DFT results

| compound | symmetry | case | functional | result |
|---|---|---|---|---|
| BeCdHgTe3 | Cm | - | rSCAN | E_form -0.38 eV/atom |
| tetragonal SnGeSeTe | #99 | - | DFT (LDA) | average volume per atom 26.2 A^3/atom |
| tetragonal Zr2HfSiO8 | #121 | at a pressure of 20 GPa | DFT (PBEsol) | static k value 20.0 |
| orthorhombic BiSbIn2O6 | #31 | +2% [001] uniaxial strain, lateral dimensions fixed | hybrid DFT (HSE06) | calculated minimum vertical band gap 3.115 eV |